{"formula": "orthorhombic BaPdCl4(010) surface", "sg": "#60", "case": "18.6 Å thick", "xc": "DFT-PBEsol", "valence band maximum below the vacuum level [eV]": 5.63}
{"formula": "Rb3Tl2AgO2S", "sg": "P-4m2", "xc": "MS0", "remark": "doubtful", "hole effective mass (harmonic mean over directions) [m_e]": 0.696}
{"formula": "cubic Rb3CoH6(110) surface", "sg": "#225", "case": "8.9 Å thick", "xc": "HISS+SOC", "electron affinity χ [eV]": 1.54}
{"formula": "triclinic Ge6STe5", "sg": "#1", "case": "As_Te defect (site 4 of 5), substituted fraction x = 1/10", "xc": "N12", "remark": "doubtful: it includes the strain energy of another functional's geometry", "energy of substitution [eV]": 0.53}